First-principles data

When the (10-11) surface of corundum-type In2S3 (8.2-Å-thick slab) is calculated with DFT (PBE), the VBM depth below vacuum is 6.72 eV.
We ran DFT (PBEsol) on a neutral Ge vacancy in Ge3Si3N8 (space group R3) (28-atom cell) and found that its computed widest DOS gap near the Fermi level EF is 2.373 eV and its computed electronic gap between occupied and empty levels is 0.000 eV.
When the (11-20) surface of ordered Cd0.5Zn0.5Se (space group P3m1, No. 156) (6.2-Å-thick slab) is calculated with PW91 (remark: doubtful: it includes the strain energy of another functional's geometry), the surface formation energy is 0.24 J/m².
When GeMgO3 (space group C2/m, No. 12) is calculated with MACE-MPA-0 (machine-learned potential), the maximum zone-centre phonon frequency ω_max of the modelled cell is 768.6 cm^-1.
We ran MACE-MPA-0 (machine-learned potential) on a neutral Sc vacancy defect (VSc) (site 3 of 3) in ordered Sc0.6Ga0.2Al0.2N (space group Cm, No. 8) (30-atom supercell, referenced to the pure elements) and found that its formation energy E_f is 7.16 eV.
We ran DFT (PBEsol) on neutral H in an interstitial position (H_i) in La5Sn3 (space group P6_3/mcm, No. 193) (32-site supercell, μ_La at the La-rich limit) and found that its formation energy E_f is -1.08 eV.
When a 2D slab of BiSbSeTe2 (space group R3m, No. 160) (2 ML) is calculated with PBE+D3 (remark: doubtful), the VBM depth below vacuum is 4.92 eV.
When ordered Zr0.5Ti0.5O2 (space group I-4m2, No. 119) is calculated with LDA+U, the volume is 12.7 Å^3/atom.
When a sheet of HfZr2Se6 (space group R-3) (4 layers) is calculated with r2SCAN+D3(BJ), the EA is 5.18 eV.
When a neutral Ag-on-Ni antisite (AgNi) in Ag2Al3Ni (space group P4/mmm, No. 123) (supercell size: 24 atoms) is calculated with DFT (PBE), the density of states within about 0.4 eV of the Fermi energy is 0.304 states/eV per atom.
We ran DFT (r2SCAN) on C7Ge4Si (space group Cm, No. 8) and found that its density of states within about 0.4 eV of the Fermi energy is 0.130 states/eV per atom.
When AgCo (space group P4/mmm, No. 123) is calculated with DFT (r2SCAN), the density of states within about 0.4 eV of the Fermi energy is 0.576 states/eV per atom, the spin polarisation in the vicinity of the Fermi level is -53.68 % and the highest spin moment of any atom is 2.051 μB.
We ran DFT (PBE) on substitutional Cr on the Fe site (Cr_Fe) in FeMnV2 (space group P4/mmm, No. 123) (12.5% Cr substitution) and found that its density of states within about 0.4 eV of the Fermi energy is 0.829 states/eV per atom, its spin polarisation in the vicinity of the Fermi level is 26.81 %, its total spin magnetic moment of the cell is 3.374 μB and its highest spin moment of any atom is 0.812 μB.
When CoZn3O4 (space group Pm) is calculated with DFT (PBE) (remark: doubtful), the density of states within about 0.4 eV of the Fermi energy is 0.125 states/eV per atom.
When the (11-20) surface of Li2HfF6 (space group P-31m) (7.5 Å film) is calculated with DFT (PBE), the surface formation energy is 0.85 J/m².
When the (10-10) surface of wurtzite AlN (space group P6_3mc, No. 186) (8.1-Å-thick slab) is calculated with PET-OMAD-S (machine-learned potential), the surface formation energy is 2.23 J/m².
We ran DFT (LDA) on AgAu (space group P6_3/mmc, No. 194) and found that its mass density is 15.54 g cm⁻³, its mean nearest-neighbour distance is 2.841 Å, its lattice parameter a is 2.841 Å, its cell length c is 9.321 Å, its mean bond length at the Au site for 12-fold coordination is 2.845 Å and its mean bond length at the Ag site for 12-fold coordination is 2.845 Å.
We ran DFT (PBEsol) on the (11-20) surface of Al2Co (space group P-3m1, No. 164) (5.5-Å-thick slab) and found that its vacuum work function is 4.29 eV.
We ran r2SCAN+D3(BJ) on a 2D slab of As2O3 (space group Fdd2, No. 43) (2 ML) and found that its cleavage energy is 0.21 J/m².
We ran DFT (PBE) on the (110) surface of InGaSe2 (space group P4/mmm) (8.6 Å film) and found that its surface formation energy is 0.19 J/m².
We ran PET-OMat-S (machine-learned potential) on substitutional Co on the Si site (CoSi) (site 1 of 8) in CGe2Si4 (space group Cm, No. 8) (sublattice concentration 1/16) and found that its ΔE_sub is 1.01 eV.
When Al5As3GaSb3 (space group Pm, No. 6) is calculated with DFT (PBEsol), the mean bond length at the Sb site for 4-fold coordination is 2.630 Å and the mean bond length at the As site for 4-fold coordination is 2.500 Å.
We ran DFT (LDA) on a neutral Ni-on-Co antisite (NiCo) (site 1 of 2) in Co3NiSi8 (space group Cmmm, No. 65) (supercell size: 24 atoms) and found that its average outward relaxation of the first-neighbor shell around the defect is 0.025 Å and its max. displacement of host atoms is 0.026 Å.
When a slab cut parallel to the (111) plane of ThTl3 (ca. 11 Å thick, outermost thorium exchanged for yttrium) is calculated with DFT (LDA), the computed electronic band gap is 0.00 eV.
We ran DFT (r2SCAN) on the (001) surface of pyrite-type CuS2 (11.4-Å-thick slab) and found that its vacuum work function is 5.30 eV.
When AlLaNi4 (space group P-6m2, No. 187) is calculated with r2SCAN+rVV10, the computed electronic band gap is 0.00 eV.
We ran DFT (LDA) on substitutional Cl on the P site (ClP) in CPTiW (space group R3m, No. 160) (sublattice concentration 1/7) and found that its density of states within about 0.4 eV of the Fermi energy is 0.476 states/eV per atom.
We ran DFT (LDA) on the (001) surface of Co3Ir2 (space group Immm, No. 71) (19.4-Å-thick slab) and found that its density of states within about 0.2 eV of the Fermi energy is 1.493 states/eV per atom, its spin polarisation in the vicinity of the Fermi level is -21.08 % and its highest spin moment of any atom is 1.564 μB.
We ran r2SCAN+D3(BJ) on MoNbS8W2 (space group P-6m2, No. 187) (remark: doubtful) and found that its density of states within about 0.4 eV of the Fermi energy is 0.183 states/eV per atom.
When ordered In0.4Al0.6As (space group R3m, No. 160) is calculated with DFT (PBEsol), the reciprocal of the direction-averaged inverse hole effective mass is 0.133 m0, the Hill-averaged shear modulus GH is 33.36 GPa, the aggregate Young's modulus Y (VRH) is 85.41 GPa, the elastic tensor component C11 is 115.4 GPa and the elastic tensor component C12 is 42.27 GPa.
When the (001) surface of C5Ta3V2 (space group Immm, No. 71) (7.7-Å-thick slab) is calculated with PET-MAD-S 1.6 (machine-learned potential), the surface formation energy is 3.72 J/m².
When the (010) surface of CuLi2O2 (space group Immm, No. 71) (7.4-Å-thick slab) is calculated with DFT (PBE), the vacuum work function is 3.52 eV.